Simulation summary

Task: estimate the HSEsol result for Pb at the Hf position in monoclinic HfO2 (most stable configuration of each charge state) (remark: the supercell may bias an open shell's anisotropy; not checked against measurements).
Answer: slope of the formation energy with tensile biaxial strain in the (001) plane (charge +1, Fermi level at the valence band top) -78 meV/% and slope of the formation energy with tensile strain under uniaxial stress along [100] (charge +1, Fermi level at the valence band top) -4 meV/%

Q: What does DD-r2SCAN give for Sc at the Mg position in MgO (most stable configuration of each charge state) (remark: the supercell may bias an open shell's anisotropy; not checked against measurements)?
A: The slope of the formation energy with tensile biaxial strain in the (001) plane (charge 0, minimum over orientations) is -134 meV/%, the slope of the formation energy with tensile biaxial strain in the (001) plane (charge 0, maximum over orientations) is -89 meV/%, the slope of the formation energy with tensile strain under uniaxial stress along [110] (charge 0, minimum over orientations) is -63 meV/% and the slope of the formation energy with tensile strain under uniaxial stress along [110] (charge 0, maximum over orientations) is -42 meV/%.

Q: What does HSE06 give for Re at the Si position in alpha-quartz SiO2 in P3_221 (most stable configuration of each charge state) (remark: the supercell may bias an open shell's anisotropy; not checked against measurements)?
A: The slope of the formation energy with tensile biaxial strain in the (001) plane (charge +2, Fermi level at the valence band top) is 30 meV/%, the slope of the formation energy with tensile strain under uniaxial stress along [100] (charge +2, Fermi level at the valence band top, minimum over orientations) is 14 meV/% and the slope of the formation energy with tensile strain under uniaxial stress along [100] (charge +2, Fermi level at the valence band top, maximum over orientations) is 16 meV/%.

Q: What does HSE06 give for Ir on Al's site in α-Al2O3 in R-3c (in its lowest form at each charge) (remark: the supercell may bias an open shell's anisotropy; not checked against measurements)?
A: The slope of the formation energy with tensile biaxial strain in the (001) plane (charge +2, Fermi level at the valence band top) is -32 meV/%, the slope of the formation energy with tensile strain under uniaxial stress along [100] (charge +2, Fermi level at the valence band top, minimum over orientations) is -26 meV/% and the slope of the formation energy with tensile strain under uniaxial stress along [100] (charge +2, Fermi level at the valence band top, maximum over orientations) is 12 meV/%.

Task: estimate the DD-r2SCAN result for the vacancy-O pair (V_Si–O_i) in β-Si3N4 (most stable configuration of each charge state) (remark: the supercell may bias an open shell's anisotropy; not checked against measurements).
Answer: slope of the formation energy with tensile biaxial strain in the (001) plane (charge -3, Fermi level at the valence band top) -142 meV/%, slope of the formation energy with tensile strain under uniaxial stress along [100] (charge -3, Fermi level at the valence band top, minimum over orientations) -77 meV/% and slope of the formation energy with tensile strain under uniaxial stress along [100] (charge -3, Fermi level at the valence band top, maximum over orientations) 1 meV/%

Q: What does HSE06 give for the Zn-Zn pair (Zn_Ga–Zn_Ga) in InGaZnO4 in P2/m (cation-ordered structure, lowest-energy configuration for each charge state) (remark: the supercell may bias an open shell's anisotropy; not checked against measurements)?
A: The slope of the formation energy with tensile biaxial strain in the (001) plane (charge +1, Fermi level at the valence band top) is -54 meV/% and the slope of the formation energy with tensile strain under uniaxial stress along [100] (charge +1, Fermi level at the valence band top) is -6 meV/%.

Q: What does HSE06 give for N at the O position in rutile SnO2 in P4_2/mnm (most stable configuration of each charge state) (remark: the supercell may bias an open shell's anisotropy; not checked against measurements)?
A: The slope of the formation energy with tensile biaxial strain in the (001) plane (charge 0) is -47 meV/% and the slope of the formation energy with tensile strain under uniaxial stress along [100] (charge 0) is -10 meV/%.

Q: What does HSE06 give for Cr at the Ti position in anatase TiO2 (most stable configuration of each charge state) (remark: the supercell may bias an open shell's anisotropy; not checked against measurements)?
A: The slope of the formation energy with tensile biaxial strain in the (001) plane (charge +1, Fermi level at the valence band top) is 49 meV/%, the slope of the formation energy with tensile strain under uniaxial stress along [100] (charge +1, Fermi level at the valence band top, minimum over orientations) is -4 meV/% and the slope of the formation energy with tensile strain under uniaxial stress along [100] (charge +1, Fermi level at the valence band top, maximum over orientations) is 43 meV/%.